Computed values

Task: estimate the PBEsol+D3 result for a nanosheet of Ga2SeS (two monolayers stacked with a 180° twist, sulfur over hollow sites).
Answer: binding energy per unit area between the two layers 0.365 J/m2

Task: estimate the PET-MAD-S 1.6+D3(BJ) (machine-learned potential) result for a sheet of Bi2Te2Se (two layers, parallel, Te over Se).
Answer: binding energy per unit area between the two layers 0.332 J/m2

Q: What does optB88-vdW give for a nanosheet of WSeTe (double layer, interlayer rotation 180°, Te at the Se top site)?
A: The binding energy per unit area between the two layers is 0.274 J/m2.

Task: estimate the PET-OMat-S+D3(BJ) (machine-learned potential) result for a nanosheet of BiSbSe3 (2L, parallel, top-layer Se over bottom-layer Sb).
Answer: binding energy per unit area between the two layers 0.342 J/m2

Task: estimate the PET-OMat-S+D3(BJ) (machine-learned potential) result for a sheet of ScGaS3 (two layers, parallel, S over a deeper S).
Answer: binding energy per unit area between the two layers 0.434 J/m2

Q: What does LDA give for a nanosheet of CdBr2 (bilayer, parallel stacking, Br over Br)?
A: The binding energy per unit area between the two layers is 0.056 J/m2.

Q: What does MACE-MPA-0+D3(BJ) (machine-learned potential) give for a nanosheet of GaSe (double layer, interlayer rotation 180°, Se at the Ga top site)?
A: The binding energy per unit area between the two layers is 0.317 J/m2.

Q: What does MACE-MPA-0+D3(BJ) (machine-learned potential) give for a sheet of InS (two layers, turned 180°, S over S)?
A: The binding energy per unit area between the two layers is 0.192 J/m2.

Task: estimate the PET-OMat-S+D3(BJ) (machine-learned potential) result for a nanosheet of WSSe (2L, θ = 0°, Se-over-hollow registry).
Answer: binding energy per unit area between the two layers 0.533 J/m2

Task: estimate the PBE+D3(BJ) result for a nanosheet of InTe (bilayer, 180° twist, Te on top of Te).
Answer: binding energy per unit area between the two layers 0.176 J/m2

Task: estimate the PET-OMAD-S+D3(BJ) (machine-learned potential) result for a sheet of In2SeS (two layers, turned 180°, Se over S).
Answer: binding energy per unit area between the two layers 0.299 J/m2

Task: estimate the PBE+D3(BJ) result for a nanosheet of ZrS2 (bilayer, 180° twist, S on top of S).
Answer: binding energy per unit area between the two layers 0.267 J/m2

Q: What does PBE+D3(BJ) give for a nanosheet of SnS2 (bilayer, parallel stacking, S over S)?
A: The binding energy per unit area between the two layers is 0.189 J/m2.

Task: estimate the MACE-MPA-0+D3(BJ) (machine-learned potential) result for a nanosheet of Bi2Te3 (bilayer, parallel stacking, Te over Te).
Answer: binding energy per unit area between the two layers 0.261 J/m2

Q: What does rev-vdW-DF2 give for a sheet of BP (two layers, turned 180°, B over B)?
A: The binding energy per unit area between the two layers is 0.317 J/m2.

Task: estimate the rev-vdW-DF2 result for a nanosheet of WS2 (2L, parallel, top-layer S over bottom-layer W).
Answer: binding energy per unit area between the two layers 0.347 J/m2

Q: What does PBE+D3(BJ) give for a nanosheet of Bi2Se3 (untwisted bilayer, Se over a subsurface Se site of the other layer)?
A: The binding energy per unit area between the two layers is 0.397 J/m2.

Task: estimate the PBE+D3(BJ) result for a nanosheet of InSbTe3 (double layer, interlayer rotation 180°, Te at the Sb top site).
Answer: binding energy per unit area between the two layers 0.399 J/m2

Q: What does PET-OMAD-S+D3(BJ) (machine-learned potential) give for a sheet of MoSe2 (two layers, turned 180°, Se over Se)?
A: The binding energy per unit area between the two layers is 0.577 J/m2.

Q: What does PBE+D3(BJ) give for a sheet of WSTe (two layers, turned 180°, S over W)?
A: The binding energy per unit area between the two layers is 0.596 J/m2.

Task: estimate the PBE+D3(BJ) result for a nanosheet of YCl (bilayer, parallel stacking, Cl over Cl).
Answer: binding energy per unit area between the two layers 0.167 J/m2

Task: estimate the GGA-PBE result for a sheet of VPO3 (two layers, turned 180°, O over O) (remark: doubtful: it includes the strain energy of another functional's geometry).
Answer: binding energy per unit area between the two layers -1.324 J/m2

Q: What does PBE+D3(BJ) give for a nanosheet of BiSbSe2Te (bilayer, parallel stacking, Se over Se)?
A: The binding energy per unit area between the two layers is 0.223 J/m2.

Task: estimate the PBE+D3(BJ) result for a nanosheet of BiSbSeTe2 (bilayer, 180° twist, Te on top of Te).
Answer: binding energy per unit area between the two layers 0.415 J/m2